Computed values

1. SiHN(C(CH3)(NCH(CH3)2))(CH(CH3)2) adsorbed on Co/Si-terminated CoSi2(110): rev-vdW-DF2 d_min(C–Si), adsorbate C to surface Si 2.02 angstrom, d_min(N–Si), adsorbate N to surface Si 1.76 angstrom, d_min(Si–Co), adsorbate Si to surface Co 2.14 angstrom, shortest adsorbate-surface Si-Si bond length 2.58 angstrom, C–C bond length in the adsorbate 1.53 angstrom, longest carbon-nitrogen bond length in the adsorbate 1.50 angstrom
2. cyclo[CH2CH2CH2CHCH] adsorbed on Si-terminated NiSi2(111): rev-vdW-DF2 d_min(C–Si), adsorbate C to surface Si 1.96 angstrom, r_max(C–C), adsorbate-internal bonds 1.60 angstrom
3. atomic C adsorbed on Si-terminated hexagonal MoSi2(10-11): rev-vdW-DF2 d_min(C–Si), adsorbate C to surface Si 1.85 angstrom, d_min(C–Mo), adsorbate C to surface Mo 2.30 angstrom
4. C2H2 adsorbed on Ru/Si-terminated CsCl-type RuSi(110): rev-vdW-DF2 d_min(C–Si), adsorbate C to surface Si 1.89 angstrom, d_min(C–Ru), adsorbate C to surface Ru 2.23 angstrom, d(C–H) in the adsorbate 1.09 angstrom, C–C bond length in the adsorbate 1.41 angstrom